DFT results

When Se_Br in a sheet of lanthanum bromide LaBr2 (substituted fraction x = 1/24) is calculated with SCAN+rVV10 (remark: doubtful: it includes the strain energy of another functional's geometry), the substitutional energy is 0.06 eV. We ran DFT (r2SCAN) on Pb_Sb (4-fold site) in strontium silver bismuth antimonide Sr2Ag4BiSb3 (space group P-4m2) (substituted fraction x = 1/12) and found that its mean density of states in a window of roughly ±0.4 eV centred on EF is 0.237 states/eV per atom. When Sn6PbGeSi4 (space group C222) is calculated with PET-OMat-S (machine-learned potential), the G_VRH is 27.45 GPa, the Young's modulus (Voigt–Reuss–Hill average) is 68.48 GPa, the largest normal-mode wavenumber at the simulation cell's Brillouin-zone center is 317.8 cm-1, the energy of mixing ΔE_mix (reference states: Sn3GeSi2 and Sn3PbSi2, both in space group I-4m2) is 7.360 meV per atom, the polycrystalline Poisson's ratio ν (Hill average) is 0.247 and the polycrystalline P-wave velocity is 4.014 km/s. When Sr3ZrAl2O9 (space group P-3m1) is calculated with TM, the mean density of states in a window of roughly ±0.4 eV centred on EF is 0.544 states/eV per atom. We ran MEAM (force field) on a (100) slab of intermetallic Pd5Ni2 (space group I4/mmm) (6.7 Å slab) and found that its surface energy σ is 1.74 J m⁻². We ran PET-OMat-S (machine-learned potential) on neutral Zn_Mg in ordered Mg0.25Cd0.5Zn0.25S (space group R3m) (32-atom simulation cell, with respect to the elemental phases) and found that its formation enthalpy is 1.29 eV. When the gold germanide Au12Ge (space group Im-3) is calculated with hybrid DFT (HSE06) (remark: doubtful: it includes the strain energy of another functional's geometry), the formation energy per atom is 0.08 eV per atom. We ran DFT (r2SCAN) on Ag_Mg in magnesium gold fluoride MgAuF5 (space group P-1) (substituted fraction x = 1/4) and found that its calculated largest spacing between adjacent energy levels near the Fermi level is 1.170 eV and its calculated gap between the highest occupied and lowest unoccupied levels is 1.170 eV.